{"formula": "CsCl", "case": "Cl migration by the vacancy mechanism, CsCl-type, charge +1", "xc": "r²SCAN", "remark": "not checked against measurements", "migration barrier (one hop, over the shortest distance, 4.14 Å) [eV]": 0.37}
{"formula": "aluminum oxide (Al2O3)", "case": "V_Al-mediated Y_Al diffusion, corundum, -3 charge state", "xc": "r²SCAN", "remark": "this method missed its lab check", "migration barrier (in all three dimensions) [eV]": 2.45}
{"formula": "STO (SrTiO3)", "case": "interstitial beryllium diffusion, tetragonal, +2 charge state", "xc": "RPA+ on HSE06's orbitals", "remark": "this method missed its lab check", "migration barrier (in all three dimensions) [eV]": 1.33}
{"formula": "beta-cadmium diphosphide", "case": "vacancy-mediated cadmium self-diffusion, ion charge: 2, path: the easiest", "xc": "HSE06 on a learned potential's paths", "migration barrier [eV]": 0.75}
{"formula": "GaN", "sg": "P63mc", "case": "As migration by the vacancy mechanism, wurtzite, on N's site, paired with a vacancy of N, charge +1", "xc": "r²SCAN", "migration barrier (in all three dimensions) [eV]": 4.38, "top of the highest hop in which the guest moves [eV]": 3.10}
{"formula": "yttrium fluoride (YF3)", "sg": "No. 62", "case": "interstitial zinc diffusion, orthorhombic, neutral", "xc": "HSE06", "migration barrier (along [0 1 0]) [eV]": 0.41}
{"formula": "La2O3", "case": "Au migration by the interstitial mechanism, hexagonal, charge -1", "xc": "r²SCAN", "remark": "In r2SCAN a form with the displaced host atom further from the guest, or the host further rearranged, lies up to 0.2 eV below the lowest compact form; this method missed its lab check", "migration barrier (within the (0 0 1) plane) [eV]": 0.88}
{"formula": "hafnia (HfO2)", "case": "interstitial manganese diffusion, polar orthorhombic, +3 charge state, unpaired electrons: 4", "xc": "RPA+ on r2SCAN's orbitals", "remark": "r2SCAN's barrier changed by +0.44 eV from the smaller supercell to the larger, so it may not be converged in the cell's size; this method missed its lab check", "migration barrier (along [0 0 1]) [eV]": 2.35}
{"formula": "indium phosphide (InP)", "sg": "No. 216", "case": "interstitial arsenic diffusion, zinc-blende, +1 charge state", "xc": "r²SCAN", "remark": "The lowest form's or the saddle's largest moves, in the smaller cell and then in HSE06, add up to over 0.8 Å, so HSE06's value is less sure", "migration barrier (in all three dimensions) [eV]": 0.69}
{"formula": "ordered Si0.5Ge0.5", "sg": "No. 216", "case": "interstitial indium diffusion, ordered zinc-blende, +1 charge state", "xc": "r²SCAN", "remark": "In r2SCAN the search met a form with two or more host atoms on other elements' sites, 1.3 eV under the path's top", "migration barrier (in all three dimensions) [eV]": 1.45}
{"formula": "scandia (Sc2O3)", "case": "interstitial chlorine diffusion, bixbyite, -1 charge state", "xc": "RPA+ on r2SCAN's orbitals", "remark": "In r2SCAN a form with the displaced host atom further from the guest, or the host further rearranged, lies up to 0.6 eV below the lowest compact form; this method missed its lab check", "migration barrier (in all three dimensions) [eV]": 1.83}
{"formula": "cubic spinel zinc gallate", "case": "vacancy-mediated zinc self-diffusion, ion charge: 2, path: the easiest", "xc": "r2SCAN on a learned potential's paths", "migration barrier [eV]": 0.67}
{"formula": "ordered Hf0.5Zr0.5O2", "case": "interstitial cobalt diffusion, ordered ferroelectric, neutral, unpaired electrons: 1", "xc": "RPA+ on r2SCAN's orbitals", "remark": "this method missed its lab check", "migration barrier (along [1 0 0]) [eV]": 1.65}
{"formula": "zinc selenide (ZnSe)", "case": "interstitial sulfur diffusion, zinc-blende, neutral", "xc": "HSE06", "remark": "this method missed its lab check", "migration barrier (in all three dimensions) [eV]": 0.35}
{"formula": "silicon carbide (SiC)", "sg": "No. 186", "case": "V_Si-mediated Se_Si diffusion, 4H, -2 charge state", "xc": "HSE06", "migration barrier (within the (0 0 1) plane) [eV]": 5.34, "top of the highest hop in which the guest moves [eV]": 5.23}
{"formula": "GaP", "case": "Hf migration by the interstitial mechanism, zinc-blende, charge +4", "xc": "RPA+ on HSE06's orbitals", "migration barrier (in all three dimensions) [eV]": 2.40}
{"formula": "beryllium oxide (BeO)", "sg": "No. 186", "case": "interstitial hydrogen diffusion, wurtzite, -1 charge state", "xc": "HSE06", "migration barrier (within the (0 0 1) plane) [eV]": 1.32}
{"formula": "cadmium telluride (CdTe)", "case": "interstitial platinum diffusion, zinc-blende, neutral", "xc": "HSE06", "remark": "this method missed its lab check", "migration barrier (in all three dimensions) [eV]": 0.51}
{"formula": "SnO2", "case": "Co migration by the interstitial mechanism, rutile, charge +3", "xc": "RPA+ on HSE06's orbitals", "remark": "At the highest saddle the closed shell isn't the lowest electronic state; If the spin changes on the way, to 2 unpaired electrons, the barrier in r2SCAN could be as low as 1.11 eV; If the spin changes on the way, to 2 unpaired electrons, the barrier in HSE06 could be as low as 0.92 eV; If the spin changes on the way, to 4 unpaired electrons, the barrier in r2SCAN in the smaller cell could be as low as 1.18 eV; HSE06's own value at that k-point differs by 0.38 eV from that with the cell's usual sampling, so the defect's levels disperse or its state differs; The program warned of excitonic_instability; this method missed its lab check", "migration barrier (along [0 0 1]) [eV]": 2.13}
{"formula": "ZnTe", "case": "Cu migration by the interstitial mechanism, zinc-blende, charge +1", "xc": "RPA+ on HSE06's orbitals", "remark": "this method missed its lab check", "migration barrier (in all three dimensions) [eV]": 0.22}
{"formula": "YAG (Y3Al5O12)", "sg": "No. 230", "case": "interstitial phosphorus diffusion, garnet, -1 charge state", "xc": "HSE06", "remark": "In r2SCAN a form with the displaced host atom further from the guest, or the host further rearranged, lies up to 0.3 eV below the lowest compact form", "migration barrier (in all three dimensions) [eV]": 0.81}
{"formula": "Y2O3", "sg": "Ia-3", "case": "Ga migration by the vacancy mechanism, bixbyite, on Y's site, paired with a vacancy of Y, charge -3", "xc": "r²SCAN", "migration barrier (in all three dimensions) [eV]": 2.27, "top of the highest hop in which the guest moves [eV]": 1.59}
{"formula": "zirconium dioxide (ZrO2)", "sg": "No. 137", "case": "interstitial nitrogen diffusion, tetragonal, -3 charge state", "xc": "r²SCAN", "remark": "With this defect the whole of the smaller supercell can distort from the tetragonal structure, and fall in r2SCAN by 1.6 eV; The lowest form's or the saddle's largest moves, in the smaller cell and then in HSE06, add up to over 0.8 Å, so HSE06's value is less sure", "migration barrier (in all three dimensions) [eV]": 1.48}
{"formula": "gallium arsenide (GaAs)", "case": "interstitial silicon diffusion, zinc-blende, neutral", "xc": "RPA+ on HSE06's orbitals", "migration barrier (in all three dimensions) [eV]": 0.85}
{"formula": "gallium(III) oxide (Ga2O3)", "case": "interstitial nickel diffusion, β-phase, +1 charge state, unpaired electrons: 1", "xc": "r²SCAN", "remark": "this method missed its lab check", "migration barrier (along [0 1 0]) [eV]": 0.08}
{"formula": "zinc oxide (ZnO)", "case": "interstitial hafnium diffusion, wurtzite, +4 charge state", "xc": "HSE06", "remark": "this method missed its lab check", "migration barrier (within the (0 0 1) plane) [eV]": 1.94}
{"formula": "aluminum nitride (AlN)", "case": "V_N-mediated C_N diffusion, wurtzite, +2 charge state", "xc": "CCSD(T) embedded in RPA+", "remark": "r2SCAN's value in the smaller cell, where this and the later corrections are taken, differs from the larger cell's by 0.22 eV; this method missed its lab check", "migration barrier (within the (0 0 1) plane) [eV]": 3.40}
{"formula": "In2O3", "case": "B migration by the vacancy mechanism, bixbyite, on In's site, paired with a vacancy of In, charge -3", "xc": "HSE06", "remark": "this method missed its lab check", "migration barrier (in all three dimensions) [eV]": 2.23}
{"formula": "silicon nitride (Si3N4)", "case": "interstitial helium diffusion, β-phase, neutral", "xc": "CCSD(T) embedded in RPA+", "remark": "In this method r2SCAN's two structures are level within 0.03 eV, so they probably aren't its own minimum and saddle, and its own barrier may be higher; this method missed its lab check", "migration barrier (along [0 0 1]) [eV]": 0.00}
{"formula": "titanium dioxide (TiO2)", "case": "vacancy-mediated titanium self-diffusion, anatase, -4 charge state", "xc": "CCSD(T) embedded in RPA+", "remark": "not checked against measurements", "migration barrier (one hop, over the shortest distance, 3.05 Å) [eV]": 2.07}
{"formula": "boron nitride (BN)", "case": "interstitial silver diffusion, hexagonal, neutral, unpaired electrons: 1", "xc": "r²SCAN", "remark": "this method missed its lab check", "migration barrier (within the (0 0 1) plane) [eV]": 0.08}
{"formula": "GeO2", "case": "F migration by the interstitial mechanism, rutile, charge +1", "xc": "HSE06", "remark": "this method missed its lab check", "migration barrier (along [1 -1 0]) [eV]": 1.92}